{"compound": "wurtzite AlN", "space_group": "P63mc", "system": "Os on Al's site, charge -1, spin 1, about C3v symmetry, nucleus: Al with 4 N at 1.88 to 1.90 Å, 5.42 Å from the atom with the most spin, mean of 3 alike", "method": "HSE06", "remark": "the isotropic part lacks core polarization", "smallest-magnitude principal value of the ²⁷Al hyperfine tensor [MHz]": 1.67, "intermediate-magnitude principal component of A(²⁷Al) [MHz]": 1.68, "aluminum-27 A-tensor principal value with the largest magnitude [MHz]": 2.25}